{"formula": "β-brass (CuZn)", "sg": "Pm-3m", "xc": "r2SCAN", "cohesive energy [eV per atom]": 2.79}